Simulation summary

Formula & Symmetry & Case & Functional & Remark & Total magnetic moment per atom [μB/atom] \\
\hline
ZrV$_{3}$O$_{8}$ & Cm & - & r2SCAN & - & 0.25 \\
CoCuO$_{4}$ & Cmmm & in the unit cell of IrCuO$_{4}$ & r²SCAN-L & - & 0.57 \\
Sr$_{2}$FeNbO$_{6}$ & C2/m & - & SOGGA & not the ground state & 0.48 \\
UCo2Ni2Sn & Imm2 & +3.6% biaxial strain in the (100) plane, other dimensions held & PBEsol & doubtful & 0.06 \\
Co2Al3 & I4/mmm & - & revTPSS & - & 0.22 \\
Ba$_{3}$Ni$_{2}$O$_{6}$ & I4/mmm & - & OFR2 & - & 0.18 \\
Cr$_{5}$Ir & P4/mmm & (100) in-plane biaxial strain of -3%, no out-of-plane cell relaxation & r2SCAN & doubtful & 0.48 \\
Ba3HfMn2O9 & P-3m1 & - & DD-r²SCANH & - & 0.00 \\
CsCl-type CoSi & Pm-3m & - & r²SCAN+SOC & - & 0.46 \\
La$_{2}$Co$_{2}$NiPt & Imm2 & - & PBEsol & - & 0.10 \\
CrPd$_{3}$ & I4/mmm & at 10 GPa & r2SCAN & - & 0.83 \\
K$_{4}$IrS$_{4}$ & C2/m & - & PBEsol & not the ground state & 0.33 \\
NiBiF5 & C2/c & spins up-down-up-down & LDA+U & - & 0.00 \\
CrMn$_{2}$Pt & Fm$\bar{3}$m & - & PBEsol & doubtful & 1.39 \\
Ba$_{2}$Cr$_{4}$As$_{4}$N & Pmmm & ferromagnetic (100) planes stacked antiferromagnetically & SCAN+rVV10 & - & 0.08 \\
C6H18Cr2N12 & R-3 & at 1 GPa & PBEsol+SOC & - & 0.16 \\